compound	symmetry	theory	volume [Å³ per atom]
Cs2OsCl6	I4/mmm	r2SCAN+rVV10	28.9
AgCrTiS4	Cm	r2SCAN meta-GGA	18.9
Mg2GaCr3S8	R-3m	r2SCAN meta-GGA	19.0
CsGa2H3P2O10	P21/c	r2SCAN meta-GGA	12.1
TlFeMo2O8	Pnma	r2SCAN+U	15.8
BaCuCr2O8	P-1	r2SCAN+U	13.3
LaFeCoAs2	I-4m2	r2SCAN meta-GGA	18.3
TlAg2SrCl8	P2/m	r2SCAN+rVV10	26.6